First-principles data

## calcium palladium nitride (Ca4Pd2N) in I4/mmm, (100) slab, film thickness 7.0 Å
r2SCAN results
remark: doubtful: the k-mesh, or the interpolation on it, may be too coarse
near-Fermi-level density of states (DOS, window half-width ≈ 0.2 eV): 0.356 states/eV per atom

## Bi2SbAs5Te6 in Pm
HSE06 results
computed band-gap energy: 0.00 eV

## lithium cerium copper phosphide (LiCeCu2P2), (11-20)-oriented film, roughly 8 Å in thickness, outermost Ce sites occupied by La
r2SCAN results
maximum local spin moment: 0.904 μB

## zirconium palladium antimonide (ZrPdSb) in Pnma, (001) slab, film thickness 4.0 Å
r2SCAN+SOC results
remark: doubtful: it includes the strain energy of another functional's geometry
surface energy per unit area: 1.48 J m⁻²

## intermetallic TiNb2Ru3 in P-3m1
PBEsol results
atomic volume: 15.0 Å³ per atom

## intermetallic Ca2Cu3Zn in P63/mmc
r2SCAN+rVV10 results
E_f: -0.12 eV per atom

## F8 Mg1 Sb2, neutral fluorine vacancy (site 1 of 3) in a sheet, pure-element reservoirs, 33-atom supercell
r2SCAN+D3(BJ)-ATM results
formation enthalpy: 4.98 eV

## MoPt8 in I4/mmm, (100) surface, 8.3 Å film
r2SCAN results
surface energy per unit area: 2.06 J m⁻²

## intermetallic Hf2MoFe3 in R-3m
HSE06 results
remark: not the ground state
near-Fermi-level density of states (DOS, window half-width ≈ 0.4 eV): 0.417 states/eV per atom
DOS spin polarization near EF: 31.90 %
maximum local spin moment: 2.917 μB

## As1 Ba1 Mn2 P1 in I4mm
r2SCAN results
computed band-gap energy: 0.00 eV

## intermetallic Nb5Au in Cmmm, (100) slab, film thickness 9.2 Å
PBEsol results
vacuum work function: 4.57 eV

## calcium silver germanide (CaAgGe2) in Pnma
rev-vdW-DF2 results
near-Fermi-level density of states (DOS, window half-width ≈ 0.4 eV): 0.281 states/eV per atom

## barium yttrium sulfide (Ba2YS3) in P-3m1, (10-10) slab, film thickness 14.4 Å
HSE06 results
computed band-gap energy: 0.00 eV

## rubidium potassium gold antimonide (RbK3Au2Sb2) in Pm, neutral rubidium vacancy, pure-element reservoirs, 32-atom supercell
PBEsol+D3(BJ) results
remark: doubtful: it includes the strain energy of another functional's geometry
formation enthalpy: 2.35 eV

## BaCdBiF in P4/nmm, (100) surface, 6.9 Å film
r2SCAN results
electron affinity: 2.51 eV

## Ti2Rh in I4/mmm, K substituting for Ti, 1 in 18
r2SCAN results
near-Fermi-level density of states (DOS, window half-width ≈ 0.4 eV): 0.743 states/eV per atom